BEEF-vdW on rev-vdW-DF2 geometries gives an ordered monolayer of C6H6O (R-OH → RO* + ½ H2, R = phenyl) on bare (100)-oriented TiN surface (Γ = 3.2 molecules nm⁻², 2/cell) (remark: not checked against measurements; a ring has leant over, and binds through its carbons) a reaction energy per molecule relative to the uncoated surface and gas-phase molecules (negative = favorable) of -1.43 eV.
BEEF-vdW on rev-vdW-DF2 geometries predicts that an ordered monolayer of the alcohol C4H10O (R-OH → RO* + H*, R = butyl, H* on a surface anion) on bare rutile SnO2(110) (4.66 molecules per nm², 2 per cell) (remark: not checked against measurements; sensitive to the slab's thickness; protons moved, so the layer isn't quite the equation's product) has a reaction energy per molecule relative to the uncoated surface and gas-phase molecules (negative = favorable) of -1.27 eV.